{"compound": "Ra2BaLaPd4", "space_group": "Pmm2", "method": "r2SCAN", "calculated band gap [eV]": 0.00}